DFT results

Al4N2AsSb (Pmm2), +1% biaxial strain in the (100) plane | HSE06 hybrid DFT | electronic DOS in a window of about ±0.2 eV centered on the Fermi energy 0.132 states/eV per atom
C40 TaSi2, -1.5% biaxial strain in the (0001) plane | CHGNet 0.3.0 (machine-learned potential) | E_strained − E_unstrained 5.230 meV/atom | ⟨σ∥⟩ (tension positive) -3.484 GPa
AgC2N3 (Pnma) | r2SCAN meta-GGA | theoretical band gap 3.9 eV
Co4ZnSi3 (R3), -0.8% biaxial strain in the (0001) plane | PBEsol+DMFT | max. long-lived d moment (PM state) 0.243 μB | instantaneous d-shell moment (maximum over sites) 1.337 μB | quasiparticle mass renormalization 1.434
RuIrCo6 (Pmm2) | r2SCAN meta-GGA (remark: doubtful: it includes the strain energy of another functional's geometry) | formation energy 0.1 eV atom⁻¹
Au2AgCu2In (P-6m2) | SevenNet-l3i5 (machine-learned potential) | formation energy 0.0 eV atom⁻¹
C5H8NO3PS (P21/c), at 3 GPa | MACE-MPA-0+D3(BJ) (machine-learned potential) (remark: doubtful: it relaxed to a cell whose proportions differ from the given one's by over 8%) | lowest q = 0 optical phonon frequency ν_opt (minus sign if imaginary) 62.98 cm^-1
RbKBrI (P4/mmm) | DFT (PBEsol) | bulk modulus K 13 GPa
In5BiTe9 (Cm) | HSE06+D3(BJ) | theoretical direct gap Eg,dir 0.907 eV
Ti3V2 (R-3m) | MACE-MPA-0 (machine-learned potential) (remark: without LO-TO splitting) | highest optical phonon frequency at Γ 224 cm^-1
Ti2ZrSe2Te4 (P3m1), +1.6% biaxial strain in the (0001) plane | r2SCAN+SOC | electronic DOS in a window of about ±0.2 eV centered on the Fermi energy 0.553 states/eV per atom
Ir8Te5S7 (P1), +2.4% biaxial strain in the (001) plane, other dimensions held | DFT (PBEsol) | E_strained − E_unstrained 23.30 meV/atom | ⟨σ∥⟩ (tension positive) 8.018 GPa
orthorhombic SiS2 (Ibam) | rev-vdW-DF2 (remark: doubtful: it relaxed to a cell whose proportions differ from the given one's by over 8%) | median optical transition energy 6.946 eV
MgCd2Zn2O5 (I-4m2), +0.8% biaxial strain in the (001) plane | MACE-MPA-0 (machine-learned potential) | E_strained − E_unstrained 0.427 meV/atom | ⟨σ∥⟩ (tension positive) 0.602 GPa
KRbU2O6 (Fm-3m), +2% uniaxial strain along [111] | DFT (PBEsol) | lowest photon energy hν with α ≥ 10 μm⁻¹ 3.093 eV | reflectance R at λ = 589 nm 17.44 % | index of refraction at 589 nm 2.434 | extinction coefficient κ (λ = 589 nm) 0.002 | index of refraction at 193 nm 1.802 | extinction coefficient κ (λ = 193 nm) 1.174
CoGaGe (Pnma), -1.5% biaxial strain in the (001) plane | r2SCAN meta-GGA | electronic DOS in a window of about ±0.4 eV centered on the Fermi energy 0.552 states/eV per atom | E_strained − E_unstrained 3.525 meV/atom | ⟨σ∥⟩ (tension positive) -2.886 GPa